First-principles data

r2SCAN gives an In atom (neighbours O at 2.10, 2.11, 2.17, 2.43, 2.44 and 2.55 Å; H at 1.96 Å; nearest metal Ga at 3.20 Å; 1.96 Å from the defect) at interstitial H (charge -1; as H on metal; nearest metals In at 2.0 Å, In at 2.0 Å, Ga at 3.0 Å, Ga at 3.2 Å and In at 3.5 Å) in amorphous In-Ga oxide (In:Ga = 2:1) (remark: such values missed their lab check, which had only other elements; a learned potential made the glass; usually not the lowest form at this charge; includes a lasting rearrangement of the glass; the sign means little, as η is near 1) an indium-115 quadrupolar coupling C_Q of -225 MHz and an electric-field-gradient (EFG) asymmetry η of 0.90.
LAK on r2SCAN geometries predicts that an In atom (bonded to 5 O; to 6 O without the defect; 2.39 Å from the defect) at an O vacancy with one H 3.4 Å away (charge -1; as H on metal; the missing O was bonded to 3 In and 1 Zn; the metals nearest to the vacant site are In at 1.7 Å, In at 2.0 Å, In at 2.4 Å, In at 2.5 Å and Zn at 3.7 Å) in a-In-Zn-O (cation ratio In:Zn = 5:1) (remark: such values missed their lab check, which had only other elements; a learned potential made the glass; the structure isn't a minimum in HSE06; it may ionize in a larger cell; metals trap two of the electrons, and in HSE06 such forms are almost never as stable as charge +1) has an indium-115 quadrupolar coupling C_Q of 310 MHz.
LAK on r2SCAN geometries gives an In atom (bonded to 6 O at 2.12 to 2.23 Å) in amorphous mixed oxide of indium, gallium and zinc in the atomic proportions 3:2:1 (defect-free quenched configuration #5) (remark: such values missed their lab check, which had only other elements; a learned potential made the glass) an indium-115 quadrupolar coupling C_Q of 128 MHz.
r2SCAN with semicore states gives an In atom (bonded to 6 O at 2.06 to 2.37 Å) in amorphous mixed oxide of indium, gallium and zinc in the atomic proportions 2:3:1 (defect-free quenched configuration #3) (remark: such values missed their lab check, which had only other elements; a learned potential made the glass; the sign means little, as η is near 1) an indium-115 quadrupolar coupling C_Q of 213 MHz.
LAK on r2SCAN geometries gives an In atom (bonded to 5 O; 3.35 Å from the defect) at an O vacancy with one H 2.4 Å away (charge -1; as H on metal; the missing O was bonded to 1 In and 2 Zn; the metals nearest to the vacant site are Zn at 1.5 Å, Zn at 1.6 Å, In at 2.4 Å, Zn at 2.8 Å and Zn at 2.9 Å) in amorphous mixed oxide of indium, gallium and zinc in the atomic proportions 5:1:6 (remark: such values missed their lab check, which had only other elements; a learned potential made the glass; it may ionize in a larger cell; metals trap two of the electrons, and in HSE06 such forms are almost never as stable as charge +1) an indium-115 quadrupolar coupling C_Q of -95 MHz.
r2SCAN gives an In atom (bonded to 6 O; 3.16 Å from the defect) at interstitial H (charge -1; as a hydroxyl; nearest metals Ga at 2.4 Å, In at 2.6 Å, In at 2.7 Å, In at 2.7 Å and In at 3.2 Å) in amorphous mixed oxide of indium, gallium and zinc in the atomic proportions 10:1:1 (remark: such values missed their lab check, which had only other elements; a learned potential made the glass; metals trap two of the electrons, and in HSE06 such forms are almost never as stable as charge +1; includes a lasting rearrangement of the glass) an indium-115 quadrupolar coupling C_Q of -136 MHz and an electric-field-gradient (EFG) asymmetry η of 0.62.
LAK on r2SCAN geometries gives an In atom (bonded to 5 O; 3.57 Å from the defect) at an O vacancy (charge +2; the missing O was bonded to 3 In and 1 Ga; nearest metals Ga at 2.3 Å, In at 2.6 Å, In at 2.6 Å, In at 2.6 Å and Zn at 2.7 Å) in amorphous mixed oxide of indium, gallium and zinc in the atomic proportions 4:1:1 (remark: such values missed their lab check, which had only other elements; a learned potential made the glass) an indium-115 quadrupolar coupling C_Q of 185 MHz.
LAK on r2SCAN geometries predicts that an In atom (bonded to 6 O; 3.74 Å from the defect) at an O vacancy holding two H (charge 0; as two H on metals; the missing O was bonded to 1 In and 2 Ga; nearest metals Ga at 2.0 Å, In at 2.0 Å, Ga at 2.4 Å, Ga at 3.0 Å and Ga at 3.2 Å) in a-In-Ga-O (cation ratio In:Ga = 1:5) (remark: such values missed their lab check, which had only other elements; a learned potential made the glass; the sign means little, as η is near 1) has an indium-115 quadrupolar coupling C_Q of 223 MHz.
LAK on r2SCAN geometries gives an In atom (bonded to 5 O at 2.10 to 2.18 Å) in amorphous mixed oxide of indium, gallium and zinc in the atomic proportions 1:3:6 (defect-free quenched configuration #5) (remark: such values missed their lab check, which had only other elements; a learned potential made the glass) an indium-115 quadrupolar coupling C_Q of 327 MHz.
HSE06 on r2SCAN geometries gives an In atom (bonded to 5 O; 2.40 Å from the defect) at interstitial H (charge -1; as a hydroxyl; nearest metals In at 2.4 Å, In at 2.6 Å, Zn at 2.6 Å, Zn at 2.8 Å and Ga at 2.9 Å) in amorphous InGaZnO4 generated with a cooling rate of 270 K/ps (remark: such values missed their lab check, which had only other elements; a learned potential made the glass; it may ionize in a larger cell; metals trap two of the electrons, and in HSE06 such forms are almost never as stable as charge +1; includes a lasting rearrangement of the glass) an indium-115 quadrupolar coupling C_Q of -201 MHz.
LAK on r2SCAN geometries predicts that an In atom (bonded to 6 O at 2.16 to 2.21 Å) in a-In-Zn-O (cation ratio In:Zn = 1:1) (defect-free quenched configuration #6) (remark: such values missed their lab check, which had only other elements; a learned potential made the glass) has an indium-115 quadrupolar coupling C_Q of 172 MHz.
r2SCAN gives an In atom (bonded to 5 O; 3.13 Å from the defect) at an O vacancy holding one H (charge -1; as H on metal; the missing O was bonded to 4 In; nearest metals In at 1.9 Å, In at 2.2 Å, In at 2.4 Å, In at 2.4 Å and In at 3.4 Å) in am-In2O3 (remark: such values missed their lab check, which had only other elements; a learned potential made the glass; it may ionize in a larger cell; metals trap two of the electrons, and in HSE06 such forms are almost never as stable as charge +1; includes a lasting rearrangement of the glass) an indium-115 quadrupolar coupling C_Q of 248 MHz and an electric-field-gradient (EFG) asymmetry η of 0.37.
LAK on r2SCAN geometries predicts that an In atom (bonded to 6 O; 3.82 Å from the defect) at an O vacancy with one H 2.5 Å away (charge -1; as H on metal; the missing O was bonded to 3 In and 1 Zn; the metals nearest to the vacant site are In at 1.6 Å, In at 1.8 Å, Zn at 2.7 Å, In at 2.7 Å and In at 3.3 Å) in amorphous mixed oxide of indium, gallium and zinc in the atomic proportions 5:1:3 (remark: such values missed their lab check, which had only other elements; a learned potential made the glass; metals trap two of the electrons, and in HSE06 such forms are almost never as stable as charge +1) has an indium-115 quadrupolar coupling C_Q of -41 MHz.
r2SCAN gives an In atom (bonded to 6 O; 3.66 Å from the defect) at an O vacancy holding two H (charge 0; as two H on metals; the missing O was bonded to 2 In and 1 Ga; nearest metals Ga at 1.9 Å, Ga at 2.7 Å, In at 2.9 Å, Ga at 3.2 Å and In at 3.3 Å) in a-In-Ga-O (cation ratio In:Ga = 1:2) (remark: such values missed their lab check, which had only other elements; a learned potential made the glass) an indium-115 quadrupolar coupling C_Q of 188 MHz and an electric-field-gradient (EFG) asymmetry η of 0.55.
LAK on r2SCAN geometries gives an In atom (bonded to 5 O; to 4 O without the defect; 3.77 Å from the defect) at an O vacancy holding one H (charge -1; as H on metal; the missing O was bonded to 3 In and 1 Zn; nearest metals In at 1.8 Å, In at 2.3 Å, Zn at 2.7 Å, In at 3.7 Å and In at 3.8 Å) in a-In-Zn-O (cation ratio In:Zn = 2:1) (remark: such values missed their lab check, which had only other elements; a learned potential made the glass; it may ionize in a larger cell; metals trap two of the electrons, and in HSE06 such forms are almost never as stable as charge +1) an indium-115 quadrupolar coupling C_Q of -300 MHz.
r2SCAN gives an In atom (bonded to 4 O and 1 H; to 5 O without the defect; 1.77 Å from the defect) at an O vacancy holding one H (charge -1; as H on metal; the missing O was bonded to 2 In and 2 Zn; nearest metals Zn at 1.7 Å, In at 1.9 Å, Zn at 2.2 Å, In at 2.4 Å and Zn at 3.3 Å) in amorphous mixed oxide of indium, gallium and zinc in the atomic proportions 3:1:1 (remark: such values missed their lab check, which had only other elements; a learned potential made the glass; it may ionize in a larger cell; metals trap two of the electrons, and in HSE06 such forms are almost never as stable as charge +1) an indium-115 quadrupolar coupling C_Q of 218 MHz and an electric-field-gradient (EFG) asymmetry η of 0.61.